| formula | space group | system | functional | remark | result |
|---|---|---|---|---|---|
| GeSi$_{3}$O$_{8}$ | P312 | - | rigid-ion Morse (force field) | - | energy relative to the P3 order -0.890 meV/atom |
| SnSiO4 | P2 | - | HSE03 | - | calculated smallest direct gap 4.135 eV |
| GaAl$_{6}$As$_{6}$Sb | R3m | -0.5% biaxial strain in the (0001) plane | DFT (PBE) | - | energy relative to the unstrained cell 0.569 meV/atom; mean in-plane stress, positive in tension -0.720 GPa |
| GeZr$_{3}$O$_{8}$ | Amm2 | - | rev-vdW-DF2+U | doubtful | hole mass (harmonic mean over directions) 1.832 m_e |
| LaYAl2O6 | P4/mmm | +1.6% uniaxial strain along [001] | SevenNet-l3i5 (machine-learned potential) | - | lowest optical phonon at the zone centre (negative if imaginary) -171.9 cm⁻¹ |
| TiSiO$_{4}$ | C2 | +1% biaxial strain in the (100) plane | MACE-MPA-0 (machine-learned potential) | - | volume 18.8 Å³/atom |
| ZrNiSi$_{2}$ | Pmn2$_{1}$ | -1% biaxial strain in the (001) plane | MACE-MPA-0 (machine-learned potential) | - | energy relative to the unstrained cell 2.359 meV/atom; mean in-plane stress, positive in tension -2.648 GPa |
| NaLaHfZrO$_{6}$ | F$\bar{4}$3m | - | LAK | - | calculated smallest direct gap 3.491 eV |